CdPbTe2 (P3m1)
functional: r²SCAN+D3(BJ)
harmonic mean of the directional hole effective masses: 0.455 m₀

MgZn3O4 (Pm)
functional: DFT-PBE
harmonic mean of the directional hole effective masses: 0.635 m₀

AlGa4InN6 (No. 156)
functional: DFT-PBEsol
harmonic mean of the directional hole effective masses: 0.579 m₀

Zn4MgS5 (No. 160), -1.5% biaxial strain parallel to (0001)
functional: PBE+D3(BJ)
harmonic mean of the directional hole effective masses: 0.479 m₀

Sb2OTe2, sheet
functional: DFT-PBE
harmonic mean of the directional hole effective masses: 0.471 m₀

2H-GaP, (0001)-plane biaxial strain: -1.5%, cell clamped out of plane
functional: AM05
harmonic mean of the directional hole effective masses: 0.257 m₀
experimental value: unstrained GaP (F-43m): hole mass 0.6 m_e (weighted average)

Al5GaP5N (No. 8)
functional: DFT-PBE
remark: doubtful
harmonic mean of the directional hole effective masses: 0.338 m₀

MgSnZnO3 (P3m1)
functional: DFT (LDA)
harmonic mean of the directional hole effective masses: 3.288 m₀

HfSiC2 (No. 186)
functional: WC
harmonic mean of the directional hole effective masses: 0.361 m₀

GaYP2 (No. 115)
functional: DFT (r2SCAN)
harmonic mean of the directional hole effective masses: 0.712 m₀
elastic stiffness c11: 107.7 GPa
elastic stiffness c12: 29.88 GPa
elastic stiffness c13: 54.91 GPa
elastic stiffness c33: 118.0 GPa

21R-SiC (No. 160), [1-100] axis strained by +4.5%, remaining dimensions unchanged
functional: DFT-PBE
harmonic mean of the directional hole effective masses: 0.567 m₀
experimental value: unstrained SiC (6H, P63mc): hole mass 1 m_e

YLuSi2O7 (C2)
functional: DFT-PBE
harmonic mean of the directional hole effective masses: 2.646 m₀